First-principles data

| crystal | symmetry | functional | volume at 300 K with vibrations by PBEsol [Å³ per atom] |
|---|---|---|---|
| AuPdTi6 | No. 200 | PBEsol, at 300 K with vibrations | 15.95 |
| AsBiSc3 | No. 62 | PBEsol, at 300 K with vibrations | 22.61 |